Simulation summary

vdW-DF-C09 run on BaPtBi3 in Pmn21, No. 31, (0 1 0) surface, t_film = 19.6 Å (remark: doubtful: it includes the strain energy of another functional's geometry) finished: surface formation energy = 0.54 J m-2
MACE-MPA-0 (machine-learned potential) run on CaFeC in P4/nmm, No. 129, (1 0 0) surface, t_film = 12.0 Å finished: surface formation energy = 1.25 J m-2
DFT-r2SCAN run on HfTiCu in P4/nmm, No. 129, (1 1 0) surface, t_film = 8.6 Å finished: surface formation energy = 2.09 J m-2
DFT-PBEsol run on CoNi4Cu3 in P3m1, No. 156, (11-20) surface, t_film = 3.7 Å finished: surface formation energy = 2.42 J m-2